First-principles data

* orthorhombic CuGe3As4 in No. 31, (010) surface plane, d_slab = 13.3 Å: DFT-HSE06 work function 5.0 eV